Within r2SCAN, MgHfPt2 (space group Cmcm) is found to have a resistivity times mean free path along worst axis of 10.9 ×10⁻¹⁶ Ω m². Within r2SCAN, CaYPt2Ga4 (space group Amm2) is found to have a resistivity times mean free path along worst axis of 21.7 ×10⁻¹⁶ Ω m². IrGe2 (space group Pnnm) was studied in r2SCAN, where its resistivity times mean free path along worst axis equals 21.9 ×10⁻¹⁶ Ω m². Within r2SCAN, Sc3Zn3Ga2 (space group Cmcm) is found to have a resistivity times mean free path along worst axis of 28.3 ×10⁻¹⁶ Ω m². Within r2SCAN, V8CrAl2 (space group C2/m) is found to have a resistivity times mean free path along worst axis of 52.6 ×10⁻¹⁶ Ω m². LaPdAlN (space group P4/nmm) was studied in r2SCAN, where its resistivity times mean free path along worst axis equals 17.1 ×10⁻¹⁶ Ω m². BiSn2Te3 (space group Immm) was studied in r²SCAN+rVV10, where its resistivity times mean free path along worst axis equals 31.9 ×10⁻¹⁶ Ω m². Within r2SCAN, Y2TiIr4Ge3 (space group P-4m2) is found to have a resistivity times mean free path along worst axis of 46.5 ×10⁻¹⁶ Ω m². La2Pd4Zn3 (space group Cmce) was studied in r2SCAN, where its resistivity times mean free path along worst axis equals 34.6 ×10⁻¹⁶ Ω m². CuSn4 (space group I4/mmm) was studied in r2SCAN, where its resistivity times mean free path along worst axis equals 8.73 ×10⁻¹⁶ Ω m². Within r2SCAN, Hf4Ni2S (space group C2/m) is found to have a resistivity times mean free path along worst axis of 29.7 ×10⁻¹⁶ Ω m². CaSc5Bi6 (space group C2/m) was studied in r²SCAN+rVV10, where its resistivity times mean free path along worst axis equals 42.4 ×10⁻¹⁶ Ω m².